| crystal | system | method | remark | result |
|---|---|---|---|---|
| Rh(CH₂CHCHCH₂)(ads) on Rh(211) | - | RPBE//rev-vdW-DF2 | the same calculation in rev-vdW-DF2 missed its lab check | formation energy (against Rh(s), CH4(g) and H2(g)) 3.73 eV |
| cyclic C(C)CCHC(CC)CHCH adsorbed on the Ru(0001) surface | - | rev-vdW-DF2 | this method missed its lab check | formation energy (against CH4(g) and H2(g)) 9.96 eV |
| O-site F dopant in amorphous InGaZnO (In/Ga/Zn = 2/1/2) | site: O, original coordination: 2 Ga (1.78, 1.91 Å) + 1 In (2.15 Å), Fermi level: CBM, reference states: ½F₂ and ½O₂ | DFT (r2SCAN) | a learned potential made the glass; not checked against measurements; one site in one model | formation energy (charge +1) -1.34 eV |
| fluorine interstitial (F_i) in amorphous Ga-Zn oxide with Ga:Zn = 2:1 | fluoride site at q = -1, F–Zn bond lengths 1.97, 2.03 and 2.48 Å, E_F at the CBM, referenced to ½F₂ | DD-PBE0 | a learned potential made the glass; not checked against measurements; one site in one model | formation energy (charge -1) -4.28 eV |
| CH₂ surface species on a Mo₃Si(110) slab with silicon termination | - | rev-vdW-DF2 | this method missed its lab check | formation energy (against CH4(g) and H2(g)) 0.89 eV |
| CN adsorbed on Ni(111) | - | RPBE//rev-vdW-DF2 | the same calculation in rev-vdW-DF2 missed its lab check | formation energy (against CH4(g), NH3(g) and H2(g)) 2.84 eV |
| atomic Cu adsorbed on Al-terminated θ-CuAl2(001) precovered with 4.1 CH3 per nm² | lateral cell area: 1.46 nm² | optB88-vdW//rev-vdW-DF2 | the same calculation in rev-vdW-DF2 missed its lab check on clean surfaces; the surface itself rearranges; an adsorbed atom has sunk below the surface | formation energy (against Cu(s)) -0.12 eV; change in adsorption energy from the clean surface (positive if weaker) -0.48 eV |
| CH2CCH adsorbed on Mo/N-terminated β-Mo2N(001) | - | RPBE//rev-vdW-DF2 | the same calculation in rev-vdW-DF2 missed its lab check | formation energy (against CH4(g) and H2(g)) 3.40 eV |
| H_i near the SiO₂/4H-SiC interface, polar (0001) and (000-1) faces | 0.6 Å into the amorphous SiO2 from interface 1, the Si face, (0001), of 4H-SiC against SiO2, bonded to 1 Si at charge +1, bonded to 1 Si at charge -1, Fermi level at the VBM of 4H-SiC, against H2 molecules | DFT (r2SCAN) | one site in one model; not checked against measurements | formation energy (charge +1) -1.02 eV; formation energy (charge 0) -0.17 eV; formation energy (charge -1) 1.70 eV |
| CH₃CH(CH₂)NC(CH₃)NC(CH₂)CH₂(ads) on Cu(111) | - | r2SCAN+rVV10//rev-vdW-DF2 | the same calculation in rev-vdW-DF2 missed its lab check | formation energy (against CH4(g), NH3(g) and H2(g)) 8.94 eV |
| SiCl₂SiCl₃ surface species on a NbSi₂(101̄2) slab with silicon termination | - | r2SCAN+rVV10//rev-vdW-DF2 | the same calculation in rev-vdW-DF2 missed its lab check | formation energy (against HCl(g), SiH4(g) and H2(g)) -5.23 eV |
| O_i defect in amorphous In-Ga-Zn oxide, cation ratio In:Ga:Zn = 4:1:1 | at a site where it rests at charge 0 as a peroxide ion, with O bonded to In at 2.22 Å, In at 2.30 Å, In at 2.30 Å, and O bonded to In at 2.16 Å, In at 2.17 Å, Fermi level at the conduction band minimum, against ½O2 | DD-PBE0 | a learned potential made the glass; not checked against measurements, and a related check on crystals missed; a single hole may be bound too weakly; one site in one model; includes a lasting rearrangement of the glass | formation energy (charge -1) 0.18 eV |
| Si-terminated MoSi₂(101̄1) slab (hexagonal bulk structure) with CN adsorbed | - | r2SCAN+rVV10//rev-vdW-DF2 | the same calculation in rev-vdW-DF2 missed its lab check; the surface itself rearranges | formation energy (against CH4(g), NH3(g) and H2(g)) 2.13 eV |
| F_i defect in amorphous In-Ga-Zn oxide, cation ratio In:Ga:Zn = 2:1:3 | fluoride site at q = -1, F–Zn bond lengths 1.97, 2.05 and 2.45 Å, E_F at the CBM, referenced to ½F₂ | DFT (r2SCAN) | a learned potential made the glass; not checked against measurements; one site in one model | formation energy (charge -1) -2.96 eV |
| IrCp adsorbed on Ir(111) | - | optB88-vdW//rev-vdW-DF2 | the same calculation in rev-vdW-DF2 missed its lab check | formation energy (against Ir(s), CH4(g) and H2(g)) 4.88 eV |
| F_i defect in amorphous In-Ga-Zn oxide, cation ratio In:Ga:Zn = 2:1:1 | fluoride site at q = -1, F–Zn bond lengths 1.96 and 2.03 Å, Fermi level at the CBM, referenced to ½F₂ | hybrid DFT (HSE06) | a learned potential made the glass; not checked against measurements; one site in one model | formation energy (charge -1) -2.99 eV |
| O at an interstitial site in a-In₂O₃ | site whose q = 0 relaxed structure is a peroxide, In–O distances 2.13 and 2.21 Å to one O and 2.18 and 2.28 Å to its partner, n-type limit with E_F at the CBM, ½O₂ reservoir | DFT (r2SCAN) | a learned potential made the glass; not checked against measurements, and a related check on crystals missed; a single hole may be bound too weakly; one site in one model | formation energy (charge -1) 0.56 eV |
| SiH3SiH2 adsorbed on Si-terminated CoSi2(111) precovered with 16.1 Si per nm² | 1.12 nm² cell | RPBE//rev-vdW-DF2 | the same calculation in rev-vdW-DF2 missed its lab check on clean surfaces | formation energy (against SiH4(g) and H2(g)) -0.21 eV |
| Ru(CH3C(O)CC(CH3)O)(acac)(CO)2 adsorbed on Ru/Si-terminated CsCl-type RuSi(110) | acac: acetylacetonate | r2SCAN+rVV10//rev-vdW-DF2 | the same calculation in rev-vdW-DF2 missed its lab check | formation energy (against Ru(s), CH4(g), H2O(g) and H2(g)) 14.51 eV |
| CHCHC on the Si-terminated (111) surface of C54-phase TiSi₂ | - | RPBE//rev-vdW-DF2 | the same calculation in rev-vdW-DF2 missed its lab check | formation energy (against CH4(g) and H2(g)) 4.72 eV |
| atomic hydrogen adsorbed on Si-terminated NiSi₂(111) | - | rev-vdW-DF2 | this method missed its lab check | formation energy (against H2(g)) -0.28 eV |
| Ti(CH3NCH2)(N(CH3)2)2Cp adsorbed on Al-terminated Al3Ti(110) | - | rev-vdW-DF2 | this method missed its lab check | formation energy (against Ti(s), CH4(g), NH3(g) and H2(g)) 8.79 eV |
| CH₃N(CH₃)CHC* on Al/Ni-terminated NiAl(110) | - | optB88-vdW//rev-vdW-DF2 | the same calculation in rev-vdW-DF2 missed its lab check | formation energy (against CH4(g), NH3(g) and H2(g)) 4.02 eV |
| O-site N dopant in amorphous InGaZnO (In/Ga/Zn = 3/1/1) | threefold O site in the pristine host with Ga at 1.83 Å and In at 2.07 and 2.20 Å, E_F = E_C, ½N₂ and ½O₂ as references | DFT (r2SCAN) | a learned potential made the glass; not checked against measurements, and a related check on crystals missed; a single hole may be bound too weakly; one site in one model | formation energy (charge 0) 4.48 eV |
| Hf(NH)Cl₃* on Hf/N-terminated HfN(100) | - | rev-vdW-DF2 | this method missed its lab check | formation energy (against Hf(s), HCl(g), NH3(g) and H2(g)) -9.04 eV |
| Rh(CH₃C(O)CC(CH₃)O)(CO)₂ surface species on the Al/Rh-terminated (110) facet of RhAl | - | optB88-vdW//rev-vdW-DF2 | the same calculation in rev-vdW-DF2 missed its lab check | formation energy (against Rh(s), CH4(g), H2O(g) and H2(g)) 6.68 eV |
| V_O near the a-Al₂O₃/a-InGaZnO₄ interface | at a depth of 1.4 Å in amorphous Al₂O₃ from interface 2, 3-fold coordinated by Al, E_F = E_VBM of a-InGaZnO₄, relative to molecular O₂ | hybrid DFT (HSE06) | one site in one model; a nearby site is lower; a lower state of another sort isn't counted; not converged with the cell's size; a lower structure may be missing; not checked against measurements | formation energy (charge +2) -0.54 eV |
| interstitial F in amorphous In-Zn oxide (In:Zn = 2:1) | at a site where it rests at charge -1 as a fluoride ion, with F bonded to Zn at 2.01 Å, In at 2.24 Å, Fermi level at the conduction band minimum, against ½F2 | hybrid DFT (HSE06) | a learned potential made the glass; not checked against measurements; one site in one model | formation energy (charge -1) -3.37 eV |
| one N atom replacing one O atom in amorphous In-Zn oxide (In:Zn atomic ratio 1:1) | threefold O site in the pristine host with Zn at 1.96 Å and In at 2.02 and 2.14 Å, E_F = E_C, ½N₂ and ½O₂ as references | hybrid DFT (HSE06) | a learned potential made the glass; not checked against measurements, and a related check on crystals missed; a single hole may be bound too weakly; one site in one model | formation energy (charge 0) 4.57 eV |
| Ta(NH2)F5 adsorbed on N-terminated ε-TaN(10-11) | - | r2SCAN+rVV10//rev-vdW-DF2 | the same calculation in rev-vdW-DF2 missed its lab check; a bond is so stretched that an adsorbate may be little more than its pieces; some starts fell apart, so it may be short-lived | formation energy (against Ta(s), HF(g), NH3(g) and H2(g)) -10.48 eV |
| N vacancy near the interface of Si₃N₄ on the polar faces of Al₀.₂₅Ga₀.₇₅N | a-Si₃N₄/Al₀.₂₅Ga₀.₇₅N(0001̄) N-face, interface 2, 1.8 Å into the a-Si₃N₄, site bonded to 3 Si, E_F = E_VBM(Al₀.₂₅Ga₀.₇₅N), N₂ molecule reference | DFT (r2SCAN) | one site in one model; not checked against measurements | formation energy (charge +3) -0.87 eV; formation energy (charge +2) -0.26 eV; formation energy (charge +1) 1.07 eV; formation energy (charge -1) 5.03 eV |
| NH₂ adsorbed on O-precovered Mo(110) with 8.0 O atoms per nm² | lateral cell area: 1.12 nm² | r2SCAN+rVV10//rev-vdW-DF2 | the same calculation in rev-vdW-DF2 missed its lab check on clean surfaces | formation energy (against NH3(g) and H2(g)) -1.11 eV; change in adsorption energy from the clean surface (positive if weaker) 0.19 eV |